Calculated properties

gaseous CaS⁺, doublet, cation of: calcium monosulfide | ωB97X-D3(BJ) | Hirshfeld charge on the Ca atom 1.24 e | Hirshfeld charge on the S atom -0.24 e | Hirshfeld spin population on the Ca atom 0.08 | Hirshfeld spin population on the S atom 0.92
gaseous CaS, name: calcium monosulfide | ωB97X-D3(BJ) | Hirshfeld charge on the Ca atom 0.76 e | Hirshfeld charge on the S atom -0.76 e